Calculated properties

Formula & Space group & Case & Functional & Remark & Calculated energy gap [eV] & experimental value \\
\hline
cubic Ca$_{2}$ZnSi & Fm-3m & - & HSE06 & - & 0.00 & - \\
monoclinic SbS$_{2}$ & C2/m & - & HSE06+D3(BJ) & - & 1.71 & - \\
orthorhombic CrAs$_{2}$ (chromium diarsenide) & Pnnm & - & rSCAN & not the ground state & 0.00 & - \\
Sc3Pd2Hg & P4/mmm & on the lattice of Sc3Cu2Hg & HSE06 & - & 0.00 & - \\
cubic RuZn$_{7}$ & Fm-3m & uniaxial strain ε = +2% along [001] & HSE06 & - & 0.00 & - \\
hexagonal ZrNbGaC & P-6m2 & P-6m2 ordering, 0% unlike pairs & HSE06 & - & 0.00 & - \\
monoclinic HfW$_{2}$TaC$_{4}$ & C2/m & in the TiW$_{2}$TaC$_{4}$ lattice & PBEsol & - & 0.00 & - \\
triclinic P$_{4}$Ta$_{2}$O$_{11}$ & P-1 & - & HSE06 & - & 3.35 & - \\
orthorhombic Rb$_{2}$WClI$_{2}$Br$_{3}$ & Fmm2 & uniaxially strained by +1% along [100], zero transverse strain & r2SCAN & - & 0.00 & - \\
monoclinic ordered YSn$_{0.75}$Si$_{1.25}$ & C2 & - & HSE06 & - & 0.00 & - \\
CrTi2HfN4 & R3m & - & vdW-DF & - & 0.00 & - \\
hexagonal BaPdP & P6$_{3}$/mmc & - & WC & - & 0.00 & - \\
tetragonal ordered SnS$_{0.5}$Te$_{0.5}$ & P4/mmm & - & PBEsol & - & 0.00 & - \\
trigonal CrCdO$_{6}$I & P-31c & - & PBEsol+DMFT & - & 2.20 & - \\
monoclinic ordered Ta$_{1.5}$Nb$_{0.5}$O$_{5}$ & Cm & 8 GPa & DD-PBE0 & doubtful: the cell's symmetry or starting geometry may have kept it from a lower structure & 4.14 & - \\
Ca3Ga3Si2SbO14 & P321 & +3% biaxial strain in the (0001) plane, other dimensions held & HSE06 & - & 5.05 & - \\
monoclinic Pb$_{3}$P$_{2}$O$_{8}$ & C2/m & - & HSEsol & - & 4.51 & - \\
TiRu4Al3 & Cmmm & - & BEEF-vdW & - & 0.00 & - \\
orthorhombic CrMnAs$_{2}$ & Pmn2$_{1}$ & +1% biaxial strain parallel to (100) & HSE06 & doubtful: it relaxed to a cell whose proportions differ from the given one's by over 8% & 0.00 & - \\
cubic TiGe & P2$_{1}$3 & - & PBEsol+DMFT & - & 0.00 & - \\
monoclinic Ga$_{2}$BNP$_{2}$ & Cm & - & HSE06 & - & 1.09 & - \\
monoclinic C$_{28}$H$_{16}$N$_{2}$ & C2/c & 3 GPa & HSE06+D3(BJ) & - & 2.00 & - \\
AuPF6 & C2/c & - & PBEsol & - & 2.44 & - \\
tetragonal LuYIn$_{6}$ & P4/mmm & - & r2SCAN & - & 0.00 & - \\
tetragonal Ti$_{2}$Ru$_{2}$CoCuAl$_{2}$ & P-4m2 & - & HSE06 & - & 0.00 & - \\
tetragonal Sc$_{2}$CoAl$_{4}$Ge$_{2}$ & I4/mmm & -1.2% biaxial strain parallel to (100) & HSE06 & - & 0.00 & - \\
tetragonal CuReO$_{4}$ (copper(I) perrhenate) & I4$_{1}$cd & - & HSE06 & - & 2.99 & - \\
Sc2CuC2 & C2/m & -3% uniaxial strain along [001] & TASK & - & 0.00 & - \\
ZnCu$_{2}$GeS$_{4}$ & #40 & constrained to the Cu$_{2}$ZnSnS$_{4}$ lattice & r2SCAN & - & 0.00 & unstrained ZnCu2GeS4 (orthorhombic, Pmn21): band gap = 2.1 eV \\
monoclinic ordered MoTe$_{1.75}$Se$_{0.25}$ & Cm & - & LDA & - & 0.68 & - \\
trigonal Cd$_{5}$ZnSSe$_{5}$ & P3m1 & -1% biaxial strain parallel to (0001) & PBE0-1/3 & - & 2.77 & - \\
monoclinic RhCu$_{4}$Al$_{5}$ & C2/m & +1.5% biaxial strain parallel to (010) & HISS & - & 0.00 & - \\